Simulation summary

Q: What does HSE06 on r²SCAN geometries give for a Ga atom (neighbours O at 1.90, 1.93, 2.00 and 2.08 Å; H at 1.63 Å; nearest metal Ga at 2.85 Å; 1.63 Å from the defect) at interstitial H (charge -1; as H on metal; nearest metals Ga at 1.6 Å, Ga at 1.6 Å, Ga at 2.9 Å, Ga at 3.0 Å and Ga at 3.3 Å) in amorphous GaZnO_x (Ga/Zn = 5/1) (remark: such values missed their lab check; a learned potential made the glass; usually not the lowest form at this charge)?
A: The quadrupole coupling C_Q of ⁷¹Ga is -22.1 MHz and the field-gradient asymmetry η is 0.64.